Calculated properties

| Formula | Space group | System | Method | Remark | Result |
|---|---|---|---|---|---|
| Zr3Nb2MoN6 | P-6m2 | V substituting for Nb, 1 in 8 | DFT-r2SCAN | - | substitutional energy 0.8 eV |
| Ge6 S2 Se3 Te1 | #1 | - | PET-MAD-S 1.6 (machine-learned potential) | doubtful: it relaxed to a cell whose proportions differ from the given one's by over 8% | ΘD (elastic) 199.1 K |
| Y3Sc4N7 | R-3m | neutral Sc-on-Y antisite (site 2 of 2), 42-atom cell, from the pure elements | SCAN+rVV10 | doubtful: it includes the strain energy of another functional's geometry | E_f -0.4 eV |
| N1 Ti1 V1 | #156 | (11-20) slab, 7.2 Å film | DFT-HSE06 | - | calculated electronic band gap 0.0 eV |